Computed values

* methylated amorphous SiO2 with 2.8 × 10¹⁴ Si-CH3/cm² and 1.4 × 10¹⁴ OH/cm² (SiOCH model), reaction C5H9O2* + H2 → tBuCOOH + H* at a full inhibitor layer of pivalic acid (bound by tBuCOOH + OH* → C5H9O2* + H2O; 0.7 per nm²), 1.45 nm² of surface per supercell: optB88-vdW//r2SCAN+rVV10 (remark: r2SCAN+rVV10 missed its lab check on layers' densities and losses; one patch of a glass that a learned potential made; the slab may have a lower form) ΔE‡ (from the adsorbed state) 1.83 eV, apparent barrier (transition state vs. separated reactants) 1.69 eV, ΔE_r for forming the adsorbed products from the non-interacting reactants 0.78 eV, overall reaction energy, separated reactants to separated products 1.28 eV, desorption energy of the gaseous by-product 0.50 eV
* Si(100)-(2×1), with one H on each dimer atom, etch step (*Si)2(*SiH)SiF + HF(g) + H2O(g) → (*Si)2SiF2 + *SiH2 + H2O(g) (HF breaking the Si-Si dimer bond, with H2O as the proton's relay; doped with As; As in place of a subsurface Si, two bonds from the site), 1.18 nm² cell: RPBE//r2SCAN+rVV10 (remark: r2SCAN+rVV10 missed its lab check on barriers; a higher saddle may lie on the way; a state is metallic, and so sensitive to the k-mesh; for very heavy doping, and the dopant's effect is uncertain by about 0.1 eV; the saddle covers only part of the step) intrinsic activation barrier (referenced to the adsorbed reactants) 1.48 eV, E(TS) − E(separated reactants) 1.16 eV, backward activation energy E_a,b (adsorbed products as reference) 1.97 eV